{"compound": "substrate-free Hf0.5Zr0.5O2 film 6 cation layers thick, cut parallel to the (110) plane of the tetragonal P42/nmc crystal", "system": "indexed on a 3.6 × 3.6 × 5.2 Å cell, Hf and Zr in alternate planes, with 2 × (O added as a peroxide) on each face per 26 Å² cell", "method": "r2SCAN+rVV10", "remark": "not checked against measurements; it may have no barrier to the lower form; only metastable", "(d_1,2 − d_bulk)/d_bulk for cation planes numbered from the surface (mean over both sides of the slab) [%]": -0.6, "(d_2,3 − d_bulk)/d_bulk for cation planes numbered from the surface (mean over both sides of the slab) [%]": 0.0, "(d_3,4 − d_bulk)/d_bulk for cation planes numbered from the surface (mean over both sides of the slab) [%]": 0.0}